{"compound": "Zr2Ta2MoC5", "space_group": "Cm", "method": "HISS+SOC", "density of states within about 0.4 eV of the Fermi energy [states/eV per atom]": 0.225}
{"compound": "Al2 La1 Ni1 Ru1", "space_group": "P4/nmm", "method": "DFT (PBEsol)", "density of states within about 0.4 eV of the Fermi energy [states/eV per atom]": 0.714}
{"compound": "TiFe2Al5", "space_group": "I4/mmm", "method": "optB88-vdW", "density of states within about 0.4 eV of the Fermi energy [states/eV per atom]": 0.766, "near-EF spin polarization [%]": -57.86, "maximum atom-resolved spin moment [Bohr magnetons]": 1.797}
{"compound": "Ba2VS4", "space_group": "P21/m", "system": "neutral S vacancy (site 2 of 3), 28-atom cell", "method": "DFT (r2SCAN)", "density of states within about 0.4 eV of the Fermi energy [states/eV per atom]": 0.286, "near-EF spin polarization [%]": 99.54, "total spin moment ms of the cell [Bohr magnetons]": 6, "maximum atom-resolved spin moment [Bohr magnetons]": 1.584}
{"compound": "Pd5 Ti4 Zn1", "space_group": "P4/mmm", "method": "optPBE-vdW", "density of states within about 0.4 eV of the Fermi energy [states/eV per atom]": 1.041}
{"compound": "Al2 C1 V3", "space_group": "P4₁32", "method": "OFR2", "density of states within about 0.4 eV of the Fermi energy [states/eV per atom]": 0.515}
{"compound": "Ag1 Cu19", "space_group": "P1̄", "system": "neutral copper-site vacancy (V_{Cu}) (site 3 of 10), 40-atom cell", "method": "DFT (PBEsol)", "density of states within about 0.4 eV of the Fermi energy [states/eV per atom]": 0.299}
{"compound": "Hf4TaC3N2", "space_group": "Cm", "system": "neutral N-on-C antisite (next to 5 Hf and 1 Ta), 30-atom cell", "method": "hybrid DFT (HSE06)", "density of states within about 0.4 eV of the Fermi energy [states/eV per atom]": 0.213}